DFT results

Compound & Symmetry & Case & Method & E$_{vac}$ − E$_{VBM}$ [eV] \\
\hline
LiBiCl2Br2 & Cmmm & sheet, 5 layers & PBEsol+D3(BJ) & 6.77 \\